Calculated properties

According to r2SCAN, Pt7Rh16Y in Cm has a formation energy per atom of -0.09 eV atom⁻¹.
At the r2SCAN+rVV10 level, TiHg12Mg3S16 in I-43m (remark: the magnetic order is undecided) shows a total magnetic moment per atom of 0.05 μB/atom.
According to r2SCAN, Zr2MgN3 in C2/m has a formation energy per atom of -1.71 eV atom⁻¹.
At the r2SCAN level, Al3InAs4 in P-43m shows a volume per atom of 24.1 Å³ per atom.
According to r2SCAN, K3U4O12 in Im-3m has a ρ of 6.76 g cm⁻³, an E_compound − E_competing phases of 27 meV/atom, an atomization energy per atom of 6.29 eV atom⁻¹ and a density of states at the Fermi energy of 0.94 per eV per atom.
According to r2SCAN+rVV10, SnZn5La2 in Cmcm has a total magnetic moment per atom of 0.00 μB/atom.
At the r2SCAN level, Cd3MgS4 in P-43m shows a hydrogenic donor ionization energy ED of 44.4 meV, an effective Bohr radius of a hydrogenic donor of 19.7 Å and a static permittivity εs in the screened Coulomb potential of a point charge of 8.2.
At the PBEsol level, Nb2Hf2C3 in C2/m shows a volume per atom of 13.1 Å³ per atom.